Simulation summary

At the rev-vdW-DF2 level, CH3CH2C on N/Ti-terminated TiN(100) shows a shortest C–N bond length between adsorbate and surface of 1.41 Å, a shortest C–Ti bond length between adsorbate and surface of 2.16 Å, a longest C-C bond length in the adsorbate of 1.54 Å and a maximum C–H bond distance in the adsorbate of 1.11 Å.

At the rev-vdW-DF2 level, θ-TaN(0001) with a full layer of NH in the next N sites and adsorbed CF2 (not dissociated, surface concentration 1.12E14 cm-2) (remark: an idealized termination; at best metastable, as a reacted form is lower in r2SCAN+rVV10; a bond of the surface opens) shows a shortest bond from adsorbate C to surface N of 1.25 Å.